Computed values

At the DFT (r2SCAN) level, 3C-SiC (F4̄3m) (+3% biaxial strain in the (111) plane) shows a lattice constant a of 4.436 Å, a density of 3.052 g/cm³, a mean distance to the nearest neighbour of 1.890 Å, a shortest distance from Si to its first shell of neighbours of 1.890 Å, a longest distance from Si to its first shell of neighbours of 1.931 Å and a strain normal to the (111) plane of -0.520 %. In experiments on unstrained SiC (β, F-43m), the density is 3.18 g/cm³ (298 K, whisker). In experiments on unstrained SiC (β, cubic, F-43m), a = 4.36 Å (300 K).
According to TPSS, trigonal HfMo₃Se₂Te₆ (P3m1) (remark: doubtful: it includes the strain energy of another functional's geometry) has a formation energy of -0.45 eV per atom.
At the GFN1-xTB (tight binding) level, 3R-MoSe₂ (R3m) (+0.75% uniaxial strain along [11-20]) shows a lowest optical phonon at the zone centre (negative if imaginary) of 129.7 cm⁻¹.
According to rVV10, monoclinic In₂BiSbS₂ (Cm) (-1% uniaxial strain along [010]) has a volume of 30.4 Å³ per atom.
At the DFT (r2SCAN) level, tetragonal HfZrCu₂ (P4mm) shows a density of states within about 0.2 eV of the Fermi level of 0.542 states/eV per atom, a mean Fermi velocity of 4.771 10⁵ m/s, a Drude plasma energy (mean over directions) of 4.809 eV, a Drude plasma energy (in the basal plane) of 5.148 eV, a Drude plasma energy (along c) of 4.046 eV and a resistivity times mean free path, ρλ (mean over directions) of 11.32 10⁻¹⁶ Ω m².
At the B3PW91 level, tetragonal LaBiO₂Se (I4mm) shows a computed smallest direct gap of 2.719 eV.
According to DFT (PBEsol), Cu2Al2SeS3 (C2) has a transverse speed of sound in a polycrystal of 2.957 km/s and an elastic Debye temperature of 371.0 K.
At the HISS level, monoclinic SrBi₂O₄ (C2/m) (on the lattice of CaBi2O4) shows a computed smallest direct gap of 3.474 eV.
At the DFT (PBEsol) level, tetragonal PdNi₄AlP (P4/mmm) (remark: without LO-TO splitting) shows a highest zone-center phonon of 405 cm⁻¹.
At the DFT (PBEsol) level, monoclinic BaSF₆ (C2) (remark: without LO-TO splitting) shows a highest zone-center phonon of 719 cm⁻¹.
According to r2SCAN+SOC, tetragonal Cs₂ZnF₅ (P4/mmm) (+2% biaxial strain in the (001) plane) has an energy relative to the unstrained cell of 1.620 meV/atom and a mean in-plane stress, positive in tension of 0.592 GPa.
At the DFT (PBEsol) level, tetragonal Ti₃Mo₂Ni (P4/mmm) shows a volume of 14.6 Å³ per atom.
According to DFT (r2SCAN), tetragonal CaNb₂Ir₂ (I4/mmm) has a density of states within about 0.2 eV of the Fermi level of 0.493 states/eV per atom, a Drude plasma energy (mean over directions) of 3.683 eV, a Drude plasma energy (in the basal plane) of 3.557 eV, a Drude plasma energy (along c) of 3.923 eV, a resistivity times mean free path, ρλ (mean over directions) of 17.12 10⁻¹⁶ Ω m² and a resistivity times mean free path, ρλ (in the basal plane) of 19.92 10⁻¹⁶ Ω m².
According to HSE12, trigonal Ti₃Sn₂S₅Se₅ (P3m1) (at 2 GPa) (remark: doubtful) has a computed band gap of 0.44 eV.
According to DFT (r2SCAN), Lu3GaC2F4 (Cm) (remark: doubtful: two programs disagree under PBEsol) has a density of 7.892 g/cm³, a lattice constant a of 14.54 Å and a β of the conventional cell of 100.1 °.
At the PET-OMAD-S (machine-learned potential) level, rhombohedral CaAl₂As₂ (R3̄m) shows a formation energy of -0.66 eV per atom.